compound & space group & functional & remark & result \\
\hline
CuMnF6 & #148 & r2SCAN+U & has imaginary modes & most imaginary phonon frequency -68 cm-1; highest phonon frequency 705 cm-1 \\
In2Ru2O7 & #227 & DFT-r2SCAN & has imaginary modes & most imaginary phonon frequency -39 cm-1 \\
Ba4BiAsO & #63 & r2SCAN+rVV10 & has imaginary modes & most imaginary phonon frequency -24 cm-1; highest phonon frequency 368 cm-1 \\
AgPdAs2O7 & C2 & DFT-r2SCAN & has imaginary modes & most imaginary phonon frequency -24 cm-1; highest phonon frequency 862 cm-1; highest longitudinal phonon frequency at gamma 862 cm-1 \\
Sr2TaN3 & Cmc21 & DFT-r2SCAN & has imaginary modes & most imaginary phonon frequency -15 cm-1; highest phonon frequency 888 cm-1; highest longitudinal phonon frequency at gamma 887 cm-1 \\
Sb(TeO3)Cl & #62 & r2SCAN+rVV10 & has imaginary modes & most imaginary phonon frequency -50 cm-1; highest phonon frequency 809 cm-1; highest longitudinal phonon frequency at gamma 809 cm-1 \\
Ge5Te4Se & #139 & r2SCAN+rVV10 & has imaginary modes & most imaginary phonon frequency -118 cm-1 \\
CaYCuS3 & Cmcm & DFT-r2SCAN & has imaginary modes & most imaginary phonon frequency -31 cm-1; highest phonon frequency 334 cm-1; highest longitudinal phonon frequency at gamma 334 cm-1 \\
La2Ti2O7 & #36 & DFT-r2SCAN & has imaginary modes & most imaginary phonon frequency -91 cm-1; highest phonon frequency 838 cm-1; highest longitudinal phonon frequency at gamma 832 cm-1 \\
In3AsO7 & #20 & DFT-r2SCAN & has imaginary modes & most imaginary phonon frequency -73 cm-1; highest phonon frequency 861 cm-1; highest longitudinal phonon frequency at gamma 861 cm-1 \\
Rb2RuO4 & #62 & DFT-r2SCAN & has imaginary modes & most imaginary phonon frequency -16 cm-1; highest phonon frequency 857 cm-1; highest longitudinal phonon frequency at gamma 857 cm-1 \\
rhombohedral pyrochlore La3Zn2Sb3O14 & - & DFT-r2SCAN & has imaginary modes & most imaginary phonon frequency -75 cm-1; highest phonon frequency 761 cm-1 \\
SrO2 & P42/mnm & DFT-r2SCAN & has imaginary modes & most imaginary phonon frequency -162 cm-1; highest phonon frequency 997 cm-1 \\
BiAuOTe & #129 & DFT-r2SCAN & has imaginary modes & most imaginary phonon frequency -58 cm-1 \\
SrBi2O4 & #166 & r2SCAN+rVV10 & has imaginary modes & most imaginary phonon frequency -67 cm-1; highest phonon frequency 697 cm-1 \\
hematophanite-type Pb4Fe3O8Br & - & r2SCAN+U & has imaginary modes & most imaginary phonon frequency -187 cm-1; highest phonon frequency 727 cm-1 \\